Calculated properties

La-Ag-Cu compound La2AgCu [Pmn21], (100) surface, d_slab = 4.7 Å by r²SCAN -> mean nearest-neighbor separation 2.815 angstrom, slab thickness between the outermost nuclei 2.454 angstrom, minimum nearest-neighbour distance 2.700 angstrom
Ba2IrO3 (barium iridium oxide) [Immm], (010) surface, d_slab = 6.0 Å by r²SCAN -> mean nearest-neighbor separation 2.173 angstrom, slab thickness between the outermost nuclei 4.101 angstrom, minimum nearest-neighbour distance 1.942 angstrom
Pb5CdSe6 (lead cadmium selenide) [C2/m], (010) surface, d_slab = 12.8 Å by r²SCAN -> mean nearest-neighbor separation 2.834 angstrom, slab thickness between the outermost nuclei 10.69 angstrom, minimum nearest-neighbour distance 2.669 angstrom
La, (0001) surface slab, about 15 Å thick, with cerium in place of the outermost lanthanum by GGA-PBEsol -> mean nearest-neighbor separation 3.479 angstrom, distance between the outermost atomic planes 11.54 angstrom, nearest-neighbor distance between a substituted site and the rest of the film 3.434 angstrom
PRuS(001) [P21/c], d_slab = 8.1 Å by GGA-PBEsol -> mean nearest-neighbor separation 2.200 angstrom, slab thickness between the outermost nuclei 6.154 angstrom, minimum nearest-neighbour distance 2.163 angstrom
La-Ir-In compound LaIrIn2 [Cmcm], (001) surface, d_slab = 8.1 Å by r²SCAN -> mean nearest-neighbor separation 2.799 angstrom, slab thickness between the outermost nuclei 7.049 angstrom, minimum nearest-neighbour distance 2.755 angstrom
Mn-Fe-Co compound Mn2Fe2Co [R3m], (11-20) surface, d_slab = 4.8 Å by GGA-PBEsol (remark: doubtful) -> mean nearest-neighbor separation 2.321 angstrom, slab thickness between the outermost nuclei 3.851 angstrom, minimum nearest-neighbour distance 2.281 angstrom
HfGe, (001) film, about 10 Å thick, with Si for the outermost Ge by GGA-PBEsol -> mean nearest-neighbor separation 2.602 angstrom, distance between the outermost atomic planes 7.815 angstrom, nearest-neighbor distance between a substituted site and the rest of the film 2.517 angstrom
GeLa3S2(001) [Immm], d_slab = 6.3 Å by r²SCAN -> mean nearest-neighbor separation 2.959 angstrom, slab thickness between the outermost nuclei 4.112 angstrom, minimum nearest-neighbour distance 2.945 angstrom
RbCu2I3 [Pnma], (001) surface, 16.6 Å film by HSE06 -> mean nearest-neighbor separation 2.781 angstrom, slab thickness between the outermost nuclei 17.73 angstrom, minimum nearest-neighbour distance 2.511 angstrom
ordered MoS1.5Te0.5 [C2/m], freestanding sheet, 3-layer by HSE06+D3 -> mean nearest-neighbor separation 2.431 angstrom, distance between the outermost atomic planes 16.68 angstrom, average interlayer spacing 6.604 angstrom
La3Cu2Zn7 [C2/m], (100) surface, 13.2 Å film by r²SCAN -> mean nearest-neighbor separation 2.681 angstrom, slab thickness between the outermost nuclei 12.00 angstrom, minimum nearest-neighbour distance 2.404 angstrom
Sr-Hf-Pd compound SrHfPd2 [P4/mmm], (110) surface, d_slab = 4.8 Å by r²SCAN -> mean nearest-neighbor separation 2.742 angstrom, slab thickness between the outermost nuclei 2.996 angstrom, minimum nearest-neighbour distance 2.543 angstrom
ZrTa2N (zirconium tantalum nitride) [P4/nmm], (100) surface, d_slab = 8.2 Å by r²SCAN -> mean nearest-neighbor separation 2.281 angstrom, slab thickness between the outermost nuclei 6.626 angstrom, minimum nearest-neighbour distance 1.966 angstrom
MgIn2As2 (magnesium indium arsenide) [P63/mmc], (10-10) surface, d_slab = 10.5 Å by r²SCAN -> mean nearest-neighbor separation 2.699 angstrom, slab thickness between the outermost nuclei 10.82 angstrom, minimum nearest-neighbour distance 2.661 angstrom
SnS [P4/nmm], (001) surface, 11.8 Å film by GGA-PBEsol -> mean nearest-neighbor separation 2.577 angstrom, slab thickness between the outermost nuclei 8.829 angstrom, minimum nearest-neighbour distance 2.575 angstrom